Calculated properties

Within PBE, PdNi3 (Fm-3m, No. 225) is found to have a mean density of states in a window of roughly ±0.2 eV centred on E_F of 1.556 states/eV per atom, an average Fermi velocity of 2.420 10⁵ m/s, a spin polarization ratio near the Fermi energy of -66.88 % and a largest local spin magnetic moment μ_spin of 0.663 μB.